Calculated properties

[PBEsol] Bi2CoIn6(10-10) slab (#189), d_slab = 20.7 Å: workfunction = 4.22 eV
[r2SCAN] Hf3Zr2TaN6 (P3m1): E_f = -1.75 eV atom⁻¹